{"formula": "Si(110) with a full monolayer of H in on-top sites", "case": "band of the symmetric Mo-O stretch of O bonded to Mo (one mode per cell) at the reacting site after the step Si-H* + MoO2Cl2 → Si-MoO2Cl* + HCl, cell covering 1.3 square nanometres", "xc": "r2SCAN+rVV10", "remark": "the product may have lower forms", "harmonic frequency [cm⁻¹]": 1010, "harmonic wavenumber with deuterium substituted for hydrogen [cm⁻¹]": 1010}
{"formula": "hydroxylated (101) face of α-cristobalite SiO2 with 4.9 OH nm⁻² present as single silanols", "case": "band of the Si-O stretch of OH bonded to Si (mixed with the motion of the slab's own bonds; bend of OH bonded to Si; the higher in wavenumber of 2 such; one mode per cell) at the reacting site before the step O-MoCl4* + H2O → O-MoCl3(OH)* + HCl (earlier: MoCl5 binds at O-H and loses Cl as HCl), cell covering 1.6 square nanometres", "xc": "PBEsol", "remark": "such values missed their lab check in r2SCAN+rVV10", "harmonic frequency [cm⁻¹]": 950}